{"formula": "trigonal CdP2O6N2H6", "sg": "P-3, trigonal", "case": "scheme: MBD-FI, parts: layers", "xc": "HSE06 without dispersion (on r2SCAN+D4's structures)", "HSE06 interlayer binding energy without van der Waals correction [meV/Å^2]": 88.5}
{"formula": "HfTe", "sg": "P4/nmm", "case": "scheme: MBD-FI, parts: layers", "xc": "HSE06 without dispersion (on r2SCAN+rVV10's structures)", "HSE06 interlayer binding energy without van der Waals correction [meV/Å^2]": 9.3}
{"formula": "V2O5", "sg": "Pnma", "case": "scheme: MBD-FI, parts: layers", "xc": "HSE06 without dispersion (on r2SCAN+U+rVV10's structures)", "HSE06 interlayer binding energy without van der Waals correction [meV/Å^2]": -3.3}
{"formula": "monoclinic Hf3ScCuGe4Se12", "sg": "P2_1, monoclinic", "case": "scheme: MBD-FI, parts: layers", "xc": "HSE06 without dispersion (on r2SCAN+D4's structures)", "HSE06 interlayer binding energy without van der Waals correction [meV/Å^2]": 4.9}
{"formula": "monoclinic manganese(II) hexafluoroarsenate", "sg": "P2_1, monoclinic", "case": "scheme: MBD-FI, parts: layers", "xc": "HSE06 without dispersion (on r2SCAN+U+rVV10's structures)", "HSE06 interlayer binding energy without van der Waals correction [meV/Å^2]": -4.1}
{"formula": "trigonal ordered TaTe0.25S1.75", "sg": "P3m1, trigonal", "case": "scheme: MBD-FI, parts: layers", "xc": "HSE06 without dispersion (on r2SCAN+rVV10's structures)", "HSE06 interlayer binding energy without van der Waals correction [meV/Å^2]": -0.7}
{"formula": "tetragonal tantalum selenide (Ta2Se)", "sg": "P4/nmm, tetragonal", "case": "scheme: MBD-FI, parts: layers", "xc": "HSE06 without dispersion (on r2SCAN+D4's structures)", "HSE06 interlayer binding energy without van der Waals correction [meV/Å^2]": 1.7}
{"formula": "TlO(OH)", "sg": "Cmc21", "case": "scheme: MBD-FI, parts: layers", "xc": "HSE06 without dispersion (on r2SCAN+rVV10's structures)", "HSE06 interlayer binding energy without van der Waals correction [meV/Å^2]": 31.6}
{"formula": "Li5Ta24Se49", "sg": "P3m1", "case": "scheme: MBD-FI, parts: layers", "xc": "HSE06 without dispersion (on r2SCAN+rVV10's structures)", "HSE06 interlayer binding energy without van der Waals correction [meV/Å^2]": 0.0}
{"formula": "orthorhombic tin telluride", "sg": "Pnma, orthorhombic", "case": "scheme: MBD-FI, parts: layers", "xc": "HSE06 without dispersion (on r2SCAN+rVV10's structures)", "HSE06 interlayer binding energy without van der Waals correction [meV/Å^2]": 9.6}
{"formula": "rhombohedral Mo2Sb2O11", "sg": "R32, rhombohedral", "case": "scheme: MBD-FI, parts: layers", "xc": "HSE06 without dispersion (on r2SCAN+rVV10's structures)", "HSE06 interlayer binding energy without van der Waals correction [meV/Å^2]": 2.4}